Within LAK, tritin tetroxide in P2_1/c (ε_[001] = +0.75%, uniaxial) is found to have a directionally averaged hole effective mass (harmonic mean) of 2.076 mₑ.

C18H16Cl2N4O2Te2 in P-1 was studied in MGGAC (remark: doubtful), where its electron effective mass equals 2.10 mₑ.

Ga4As3Bi in P-43m was studied in PET-OMAD-S (machine-learned potential), where its isotropic aggregate V_P equals 3.998 km s⁻¹, its transverse wave speed c_T in a polycrystalline solid equals 2.262 km s⁻¹ and its θ_D from the mean sound velocity equals 256.9 K.

Within DFT-PBEsol, TaCo2B4 in Immm is found to have an electronic DOS in a window of about ±0.2 eV centered on the Fermi energy of 0.273 states/eV per atom, a G_VRH of 207.7 GPa, a VRH Young's modulus of 511.3 GPa, a Poisson's ratio ν_H in the Hill approximation of 0.231, an isotropic aggregate V_P of 7.782 km s⁻¹ and a transverse wave speed c_T in a polycrystalline solid of 4.604 km s⁻¹.

ordered HfIn0.8Al0.2 in P4/mmm was studied in PBEsol+SOC, where its V/N equals 20.2 Å3/atom.

Within DFT-PBEsol, ordered TiMnIrGa0.5Al0.5 in P-4m2 is found to have a bulk modulus of 224 GPa.

Within BEEF-vdW, Ag2CdSTe in P3m1 is found to have a formation enthalpy of -0.18 eV per atom.

GeSnC in I-4m2 was studied in DFT-HSE06 (remark: doubtful: it includes the strain energy of another functional's geometry), where its formation enthalpy equals 0.75 eV per atom.

WCd6 in Fm-3m was studied in DFT-PBEsol, where its bulk modulus equals 90 GPa.

Co3CuIn2 in P3m1 was studied in SevenNet-0 (machine-learned potential), where its formation enthalpy equals 0.30 eV per atom.

AlB3NP3 in Pm was studied in DFT-r2SCAN, where its V/N equals 11.9 Å3/atom.

AgCuAl2S4 in I-42m was studied in DFT (LDA), where its directionally averaged hole effective mass (harmonic mean) equals 0.580 mₑ.

Within DFT-r2SCAN, Mg6Se5S in P-62m is found to have a formation enthalpy of -1.48 eV per atom.

Within DFT-r2SCAN, Sn3CoNi12 in P4/mmm is found to have a density ρ of 9.583 g/cm3, a ⟨d_NN⟩ of 2.535 Å, a lattice parameter a of 3.663 Å, a cell parameter along the c axis of 14.46 Å and an average distance from the Sn site to its 12 nearest neighbors of 2.609 Å.

Within DFT-r2SCAN, Sr2ZrO2Se2 in I4/mmm is found to have a calculated minimum direct band gap of 2.230 eV.

Within PET-OMat-S (machine-learned potential), Cr2NiAu in P4/mmm is found to have a formation enthalpy of 0.24 eV per atom.